Computed values

With r2SCAN, we obtain for orthorhombic Tl2SeO3 (Cmc21, No. 36) a mean atomic volume of 21 Å^3/atom.
With r2SCAN+rVV10, we obtain for orthorhombic KC8Br (Pmmm, No. 47) a mean atomic volume of 14 Å^3/atom.